orthorhombic Pd2Ir(010) surface (Cmmm), 11.6 Å slab by PET-OMat-S (machine-learned potential) -> surface formation energy 2.3 J m⁻²
TaNO (C2/m), (001) surface, 6.4 Å film by rev-vdW-DF2 (remark: doubtful: it includes the strain energy of another functional's geometry) -> surface formation energy 1.4 J m⁻²
tetragonal CuLaSbO(100) surface (P4/nmm), 6.1 Å slab by r2SCAN (remark: doubtful: it includes the strain energy of another functional's geometry) -> surface formation energy 0.7 J m⁻²
orthorhombic PbHf2Si(100) surface (Pmn21), 7.9 Å slab by PBEsol (remark: doubtful: it includes the strain energy of another functional's geometry) -> surface formation energy 1.5 J m⁻²
GeSi3O8 (Cmmm), (100) surface, 9.1 Å film by r2SCAN (remark: doubtful: it includes the strain energy of another functional's geometry) -> surface formation energy 1.5 J m⁻²
ScInO3 (C2/m), (100) surface, 5.8 Å film by CHGNet 0.3.0+D3(BJ) (machine-learned potential) -> surface formation energy 1.0 J m⁻²
RhCo (R-3m), (11-20) surface, 7.8 Å film by r2SCAN (remark: doubtful: it includes the strain energy of another functional's geometry) -> surface formation energy 2.3 J m⁻²
tetragonal Cu2GeSe4(101) surface (I-42m), 4.8 Å slab by LDA (remark: doubtful: it includes the strain energy of another functional's geometry) -> surface formation energy 0.5 J m⁻²
monoclinic Al3Ag(110) surface (P2/c), 14.3 Å slab by EAM (force field) -> surface formation energy 1.1 J m⁻²
orthorhombic Cr2WSi6(001) surface (C222), 19.2 Å slab by PBE (remark: doubtful: it includes the strain energy of another functional's geometry) -> surface formation energy 1.9 J m⁻²
B20 RuGe(001) surface (P213), 7.2 Å slab by PBEsol -> surface formation energy 1.9 J m⁻²
PtNiSi2 (Pmn21), (100) surface, 7.0 Å film by PBE (remark: doubtful: it includes the strain energy of another functional's geometry) -> surface formation energy 1.8 J m⁻²
trigonal AlGaNAs(11-20) surface (P3m1), 7.1 Å slab by PBEsol -> surface formation energy 0.2 J m⁻²
rock-salt YBi (Fm-3m), (001) surface, 6.3 Å film by WC (remark: doubtful: it includes the strain energy of another functional's geometry) -> surface formation energy 0.6 J m⁻²
β-AlCo(110) surface, 8.0 Å slab by r2SCAN (remark: doubtful: it includes the strain energy of another functional's geometry) -> surface formation energy 2.5 J m⁻²
rhombohedral Rh2S3(0001) surface (R-3c), 10.6 Å slab by PBEsol (remark: doubtful: it includes the strain energy of another functional's geometry) -> surface formation energy 1.2 J m⁻²
tetragonal NiCoMn2(110) surface (P4/mmm), 8.1 Å slab by PW91 (remark: doubtful: it includes the strain energy of another functional's geometry) -> surface formation energy 2.4 J m⁻²
orthorhombic Ta3CN2(010) surface (Ama2), 9.0 Å slab by PBEsol -> surface formation energy 3.8 J m⁻²
δ-TiH2 (Fm-3m), (111) surface, 12.8 Å film by PW91 (remark: doubtful: it includes the strain energy of another functional's geometry) -> surface formation energy 1.3 J m⁻²
rhombohedral PtNi(10-10) surface (R-3m), 6.3 Å slab by PET-OMat-S (machine-learned potential) -> surface formation energy 2.1 J m⁻²
rhombohedral GaBSb2(11-20) surface (R3m), 4.0 Å slab by PET-OMAD-S (machine-learned potential) -> surface formation energy 0.5 J m⁻²
orthorhombic GaIn2P3(100) surface (Imm2), 8.0 Å slab by PBE+D3(BJ) (remark: doubtful: it includes the strain energy of another functional's geometry) -> surface formation energy 0.9 J m⁻²
BeZnO2 (P3m1), (11-20) surface, 7.4 Å film by PW91 (remark: doubtful: it includes the strain energy of another functional's geometry) -> surface formation energy 0.8 J m⁻²
LiBi (P4/mmm), (110) surface, 7.1 Å film by r2SCAN -> surface formation energy 0.4 J m⁻²
tetragonal Al2Co(001) surface (I4/mmm), 8.3 Å slab by WC (remark: doubtful: it includes the strain energy of another functional's geometry) -> surface formation energy 1.8 J m⁻²
orthorhombic Zn2CdS2Se(100) surface (Imm2), 6.0 Å slab by PBE -> surface formation energy 0.4 J m⁻²
trigonal Zn2HgTe3(11-20) surface (P3m1), 6.6 Å slab by LDA (remark: doubtful: it includes the strain energy of another functional's geometry) -> surface formation energy 0.3 J m⁻²
orthorhombic Hg3Se2Te(010) surface (Imm2), 13.6 Å slab by PBE -> surface formation energy 0.1 J m⁻²
rhombohedral TaHfC2(11-20) surface (R-3m), 8.0 Å slab by PBE (remark: doubtful: it includes the strain energy of another functional's geometry) -> surface formation energy 3.5 J m⁻²
monoclinic Bi2In2Ni3(001) surface (C2/m), 5.1 Å slab by PET-OMat-S (machine-learned potential) -> surface formation energy 0.6 J m⁻²
NbIrSi (Pnma), (001) surface, 10.9 Å film by PBEsol -> surface formation energy 3.1 J m⁻²
orthorhombic Sn4Cu(110) surface (Ccce), 8.5 Å slab by PET-OMat-S (machine-learned potential) -> surface formation energy 0.4 J m⁻²